DFT results

barium copper vanadium oxide BaCuV2O7 [Pnma, no. 62]
functional: r2SCAN
site moments (Cu): 0.68 μB